DFT results

Within r2SCAN meta-GGA, V₂TaNbO₈ in C222, orthorhombic (remark: doubtful) is found to have an electronic density of states near the Fermi level (within about 0.4 eV) of 0.295 states/eV per atom and a degree of spin polarisation around EF of 86.70 %.
Within DFT (PBE), the (001) surface of MgCuAl2 in Cmcm (3.6 Å film) is found to have a surface energy of 1.43 J m-2.
The Zn(Ga) defect in PtGa₂ in I4/mmm, tetragonal (under -0.8% of biaxial strain in the (001) plane, 6.25% Zn) was studied in DFT (PBE), where its lattice constant a equals 4.215 Å, its c-axis length equals 6.072 Å, its mean dopant–neighbour distance over the 4 closest atoms equals 2.627 Å and its change in average atomic volume equals -0.216 %.
The v(Sr)⁰ defect (site 1 of 3) in Sr₃VMnO₈ in R3m, rhombohedral (26-atom cell) was studied in DFT (PBEsol), where its mean outward displacement of first-shell atoms from the defect site equals 0.054 Å and its max. displacement of host atoms equals 0.273 Å.